{"formula": "BeBrF", "sg": "Pbcm", "xc": "rev-vdW-DF2", "formation energy [eV per atom]": -2.10}
{"formula": "Al15Fe32SiV16", "sg": "Im-3m, #229", "xc": "DFT-r2SCAN", "formation energy [eV per atom]": -0.27}
{"formula": "InO3V", "sg": "C2, #5", "xc": "r²SCAN+U", "formation energy [eV per atom]": -2.20}
{"formula": "PtTe4Ti2", "sg": "P2/m, #10", "xc": "r²SCAN+rVV10", "formation energy [eV per atom]": -0.71}